Calculated properties

Crystal  Symmetry  System  Theory  Remark  Result
praseodymium orthoaluminate  R-3c, #167  -  r²SCAN  -  nearest-neighbour Al–O distance 1.90 Å; nearest-neighbour Pr–O distance 2.45 Å
PtSnS  Pca21, #29  hole transport  r²SCAN + SOC  The undoped crystal's own electrons and holes change the coefficient by 10 μV/K or more up to 10¹⁹ per cm³ at 900 K, and the second set's often at heavier doping and lower temperature too. Those values hang on the gap, and on giving electrons and holes the same relaxation time. r2SCAN usually makes a gap too narrow. HSE06 gives these bands a gap of 1.03 eV  maximum PF/τ at 300 K 24 ×10¹⁰ W/(m K² s); maximum PF/τ at 600 K 51 ×10¹⁰ W/(m K² s); maximum PF/τ at 900 K 67 ×10¹⁰ W/(m K² s)
CuAlGeSe4  I-4, #82  -  r²SCAN  -  wavenumber ν̃ of the most intense IR line 360 cm⁻¹; highest infrared intensity among the vibrational modes 504 km/mol; total integrated IR intensity 1505 km/mol; max. polar LO freq. 374 cm⁻¹
Ce3CuGeS7  P63, #173  at 600 K  r²SCAN  -  50% quantile of the κ_L-weighted phonon frequency distribution 36 cm⁻¹; 90% quantile of the κ_L-weighted phonon frequency distribution 73 cm⁻¹
YCuMgSe3  P21/m, #11  -  HSE06  -  electronic dielectric constant 7.26; index of refraction 2.70; optical anisotropy Δn 0.223; normal-incidence reflectivity from ε_∞ 0.210; electronic polarizability 20.8 Å³ per formula unit
Na3AlF6  P21/c  -  r²SCAN  -  max. polar LO freq. 683 cm⁻¹
HgCd3Te4  P-43m, #215  -  HSE06 + SOC  -  intrinsic carrier concentration n_i at T = 600 K 3e+15 per cm³; intrinsic carrier concentration n_i at T = 900 K 8.6e+16 per cm³
Y2AgCuO4  P-6m2, #187  -  HSE06  -  electronic dielectric constant 4.14; index of refraction 2.03; optical anisotropy Δn 0.090; normal-incidence reflectivity from ε_∞ 0.116; electronic polarizability 15.5 Å³ per formula unit